formula & symmetry & case & theory & remark & result \\
\hline
tetragonal SnPb2Se3(100) surface & I4/mmm & 6.4 Å thick film & r2SCAN+rVV10 & doubtful: it includes the strain energy of another functional's geometry & surface energy σ 0.65 J m-2 \\
rhombohedral ZnCd3S2Se2 & R3m & - & DFT (PBEsol) & - & calculated largest energy gap near the Fermi level 0.692 eV; calculated ε(lowest unoccupied) − ε(highest occupied) 0.692 eV \\
HfSe2 & P21/c & (001) surface, 13.2 Å film & DFT (PBEsol) & - & electron affinity (EA) 4.46 eV \\
trigonal Zn2HgMgS4 & P3m1 & Sb at the S position (SbS) (next to 3 Hg and 1 Zn), 1 out of 16 & SevenNet-0 (machine-learned potential) & - & energy of substitution 1.40 eV \\
orthorhombic TiSi & Cmmm & - & DFT-LDA & - & mean density of states in a window of roughly ±0.2 eV centred on E_F 0.588 states/eV per atom; mean Fermi speed 4.332 10⁵ m/s \\
tetragonal LuOBiS2 & P4/nmm & nanosheet, 2L & r2SCAN+D3(BJ) & - & reciprocal of the direction-averaged inverse hole effective mass 0.087 m₀ \\
rhombohedral GaInAl2O6 & R3 & - & DFT (PBEsol) & - & cell volume per atom 9.7 Å³/atom \\
trigonal NbTa2N3 & P3 & neutral N vacancy (VN) (next to 2 Nb and 3 Ta), 36 atoms per supercell, pure elements as reference & SevenNet-0 (machine-learned potential) & - & defect formation energy 2.09 eV \\
CdCl2-type NiCl2 & - & nanosheet, 2L & PBE+D2 & - & net spin moment 0.67 μ_B/atom \\
Ba2TiZrO6 & Fm-3m & - & DFT (PBEsol) & - & a 8.166 Å \\
monoclinic SnSSe & Pm & nanosheet, 2L & DFT-LDA & doubtful & valence band maximum below the vacuum level 6.14 eV \\
trigonal In2AlGa3N6 & P31m & - & DFT (PBEsol) & - & ΔE_f -0.53 eV/atom \\
triclinic AlGa3In2As3P3 & P1 & - & PBE+D3 & - & reciprocal of the direction-averaged inverse hole effective mass 0.132 m₀ \\
tetragonal Co2RhRu(110) surface & P4/mmm & 5.6 Å thick film & DFT (PBE) & - & mean NN distance 2.534 Å; film thickness measured between the outermost atomic centers 3.792 Å; shortest interatomic contact 2.504 Å \\
Na3Bi & Fm-3m & (110) surface, 10.8 Å film & DFT (PBEsol) & - & WF 3.29 eV \\
AgO & P42/mmc & under -0.8% of biaxial strain in the (001) plane & DFT (PBEsol) & - & a 3.201 Å; length of lattice vector c 5.524 Å \\